DFT results

Q: What does DFT-PBEsol give for tetragonal CsReO4 (space group I4_1/amd, tetragonal)?
A: The static permittivity is 7.

Task: estimate the DFT-PBE result for KAg2TaS4 (space group I-42m) (remark: doubtful).
Answer: static permittivity 12